{"compound": "Al-doped antipolar orthorhombic Pbca ZrO₂ with 6.25% Al on the cation sites and 1.56% charge-compensating O vacancies on the O sites", "system": "clamped to the polar phase's (001) plane at -2% biaxial strain, in its own lowest orientation, one quasi-random Zr30Al2O63 cell", "method": "DFT (PBEsol)", "remark": "not checked against measurements", "shortest edge of the pseudocubic cell [Å]": 4.933, "middle edge of the pseudocubic cell [Å]": 5.136, "longest edge of the pseudocubic cell [Å]": 5.228}
{"compound": "the reaction SiCl4* → SiCl3* + Cl* on Si-terminated tetragonal WSi2(112)", "method": "optB88-vdW//rev-vdW-DF2", "remark": "not checked against measurements", "reaction energy (each species adsorbed separately) [eV]": -1.52}
{"compound": "polar Pca2₁ phase of Hf₀.₅Zr₀.₅O₂ with 6.25 cat.% Ga and 6.25 cat.% Ta", "system": "stress-free, one quasi-random Hf14Zr14Ga2Ta2O64 cell, uniform polarization reversal through the tetragonal structure", "method": "r2SCAN+rVV10", "remark": "not checked against measurements", "switching barrier [meV per formula unit]": 38.0, "energy of the reversed state relative to the start, with the dopants left in place [meV per formula unit]": 2.5, "spontaneous polarization (half the charge switched along c) [μC/cm²]": 49.7}
{"compound": "amorphous SiO2 with 1.4 free OH per nm²", "system": "etch step (*O)SiF3 + HF(g) → *OH + SiF4(g) (HF breaking the last Si-O back bond, with a neighbouring group of the surface as the proton's relay; once the site has reacted with 2 HF), at the Si that starts bonded to F at 1.56, F at 1.57, F at 1.58 and O at 1.59 Å, whose 1.59 Å bond breaks, 1.45 nm² cell", "method": "rev-vdW-DF2//r2SCAN+rVV10", "remark": "r2SCAN+rVV10 missed its lab check on barriers; a lower path may exist; one patch of a glass that a learned potential made; one site of one small amorphous model; the surface is metastable, as it has a lower form", "activation barrier (from the adsorbed state) [eV]": 1.82, "transition-state energy (relative to the separated reactants) [eV]": 1.39, "reverse barrier (from the adsorbed products) [eV]": 1.65}
{"compound": "zincblende Ge₀.₅Si₀.₅", "system": "tantalum dopant on a silicon site (Ta(Si))", "method": "DD-RSH-CAM", "emission width at 300 K (electron capture at charge +1) [eV]": 0.17}
{"compound": "BN", "space_group": "F4̄3m, No. 216", "system": "boron vacancy (V(B)), charge -1, spin 1, about Cs symmetry, nucleus: B with 4 N at 1.51 to 1.60 Å, 3.04 Å from the atom with the most spin, mean of 2 alike", "method": "hybrid DFT (HSE06)", "remark": "in a test radical the isotropic part was over 25% off the all-electron value", "isotropic ¹¹B hyperfine coupling a [MHz]": -4.72, "axial ¹¹B hyperfine coupling b (A∥ = a + 2b) [MHz]": 1.06}
{"compound": "Si", "system": "tantalum substitutional (Ta(Si)), net spin 1 μB at charge 0 and 2 μB at charge -1", "method": "DFT (r2SCAN)", "remark": "such energies were too low in their lab check", "vertical emission energy if radiative (electron capture at charge 0) [eV]": 0.23, "vertical photoionization energy (electron release from charge -1) [eV]": 0.29, "vertical emission energy if radiative (hole capture at charge -1) [eV]": 0.48, "vertical photoionization energy (hole release from charge 0) [eV]": 0.54}
{"compound": "an interstitial O2 molecule in amorphous In-Ga-Zn oxide (In:Ga:Zn = 4:2:3)", "method": "hybrid DFT (HSE06)", "remark": "a learned potential made the glass; not checked against measurements, and a related check on crystals missed", "standard deviation over sites beside voids of the transition level (-1/-2) [eV]": 0.31, "standard deviation over sites beside voids of the transition level (0/-2) [eV]": 0.27, "standard deviation over sites beside voids of the transition level (0/-1) [eV]": 0.21}
{"compound": "Mo at a (112̄3)[11̄00] STGB in hcp Ru", "system": "1.21 solute atoms per nm²", "method": "DFT (r2SCAN)", "remark": "this method missed its lab check", "segregation energy from its most stable site in bulk Ru (negative if bound) (most stable site) [eV]": -0.34}
{"compound": "OH-terminated amorphous Al₂O₃ (7.2 OH nm⁻²)", "system": "reaction O-H* + MoCl5 → O-MoCl4* + HCl at a full inhibitor layer of bis(dimethylamino)dimethylsilane (bound by SiMe2(NMe2)2 + H* → SiC4H12N* + C2H7N; 1.8 per nm²), less one molecule per cell,, 1.11 nm² cell, gas at 10 Pa", "method": "transition-state theory on optB88-vdW//r2SCAN+rVV10", "remark": "not checked against measurements; one patch of a glass that a learned potential made; the slab has a lower form; with estimated vibrations", "log10 of the net rate per site in s⁻¹, ignoring competing reactions (250 °C)": 4.1, "log10 of the net rate per site in s⁻¹, ignoring competing reactions (400 °C)": 4.1, "log10 of the net rate per site in s⁻¹, ignoring competing reactions (550 °C)": 4.0}
{"compound": "amorphous In-Ga-Zn-O (In:Ga:Zn = 3:2:1)", "system": "In atom (bonded to 6 O; to 5 O without the defect; 3.11 Å from the defect) at interstitial H (charge -1; as a hydroxyl; nearest metals Zn at 2.5 Å, Ga at 2.5 Å, In at 2.7 Å, In at 2.8 Å and Ga at 3.0 Å)", "method": "HSE06 on r2SCAN geometries", "remark": "such values missed their lab check, which had only other elements; a learned potential made the glass; metals trap two of the electrons, and in HSE06 such forms are almost never as stable as charge +1", "quadrupole coupling C_Q of ¹¹⁵In [MHz]": -277}
{"compound": "hydrogenated amorphous silicon nitride (SiN:H) with 20% H (modelled as Si44N62H26)", "system": "one CH4 molecule, at one cell's lowest site, centred 1.91 Å from the nearest atom of the undisturbed glass, closest contact H to H 1.91 Å, at rest", "method": "r2SCAN+rVV10", "remark": "the glass is a bond-switching model", "harmonic wavenumber of the guest with the glass held still (highest mode) [cm-1]": 3170, "harmonic wavenumber of the guest with the glass held still (2nd highest mode) [cm-1]": 3150, "harmonic wavenumber of the guest with the glass held still (3rd highest mode) [cm-1]": 3130, "harmonic wavenumber of the guest with the glass held still (4th highest mode) [cm-1]": 3010, "harmonic wavenumber of the guest with the glass held still (5th highest mode) [cm-1]": 1580, "harmonic wavenumber of the guest with the glass held still (6th highest mode) [cm-1]": 1550}
{"compound": "loss of one H atom from adsorbed CH₂C(CH)CH₂ to the surface, forming CH₂C(C)CH₂* and H*, on Al-terminated CuAl₂(001) (θ phase)", "method": "RPBE//rev-vdW-DF2", "remark": "not checked against measurements; the surface itself rearranges", "reaction energy (each species adsorbed separately) [eV]": 0.47}
{"compound": "ZrAl3", "space_group": "I4/mmm", "system": "(101) surface, outer planes as cut: Zr/Al/Zr/Al at depths of 0.0/0.5/0.9/1.4 Å, axes: 4.0 × 4.0 × 17.3 Å", "method": "RPBE//rev-vdW-DF2", "remark": "not checked against measurements", "surface energy (at mid-range chemical potentials) [J/m²]": 2.02}
{"compound": "MoHOF₃/Mo(110)", "method": "rev-vdW-DF2", "remark": "this method missed its lab check; some starts fell apart, so it may be short-lived", "formation energy (against Mo(s), HF(g), H2O(g) and H2(g)) [eV]": -4.20}
{"compound": "Hf₀.₅Zr₀.₅O₂ in the tetragonal P42/nmc phase with 12.5% titanium substitution on the cation sublattice", "system": "clamped to the polar phase's (001) plane at 0% biaxial strain, in its own lowest orientation, one quasi-random Hf14Zr14Ti4O64 cell", "method": "DFT (r2SCAN)", "remark": "not checked against measurements; the tetragonal cell is distorted, and is tetragonal only on average", "shortest edge of the pseudocubic cell [Å]": 5.009, "middle edge of the pseudocubic cell [Å]": 5.072, "longest edge of the pseudocubic cell [Å]": 5.266}